Within LAK on r²SCAN geometries, an O vacancy holding two H (charge +1; as two H on metals; the missing O was bonded to 2 In, 1 Ga and 1 Zn; nearest metals Ga at 1.7 Å, Zn at 2.0 Å, In at 2.6 Å, In at 2.9 Å and Ga at 3.1 Å) in low-density a-InGaZnO₄ (ρ = 5.53 g/cm³) (remark: not checked against measurements; a learned potential made the glass; the structure isn't a minimum in HSE06; this form is never the stable one in HSE06) is found to have a square root of the second central moment of the full EPR spectrum due to In, Ga and H hyperfine interactions of 18.3 mT, an overall ESR hyperfine broadening from In, Ga and H nuclei (standard deviation σ, single dominant nucleus excluded) of 8.5 mT and a participation ratio (PR) of the spin density as a fraction of a roughly 170-atom cell of 0.021.
the gas-phase reaction WBr5 + SiH4 → WHBr4 + SiH3Br was studied in ωB97M(2)//PBE0-D3(BJ) (remark: not checked against measurements; spin-orbit coupling is treated only roughly), where its ΔH‡ (298 K), one step, relative to separated reactants equals 58.2 kJ/mol.
gaseous Ti(OMe)3(SMe) (name: (methanethiolato)trimethoxotitanium) was studied in ωB97M-V without VV10//ωB97X-D3(BJ) (remark: not checked against measurements), where its α_iso (static, electronic) equals 19.1 Å³.
Within r²SCAN+rVV10, the reaction O-H* + Si2H6 → O-SiH3* + SiH4 (first ligand exchange) on SiO₂(101) surface (α-cristobalite) bearing 4.9 OH/nm² as single silanols (A = 1.63 nm² per surface cell) (remark: this method missed its lab check on barriers; a lower path may exist) is found to have an activation barrier from the adsorbed state of 1.73 eV, a relative energy of the transition state (zero = separated reactants) of 1.39 eV, an activation energy of the reverse reaction starting from the adsorbed products of 2.63 eV and an overall energy barrier including desorption (largest rise from any state to a later one) of 1.73 eV.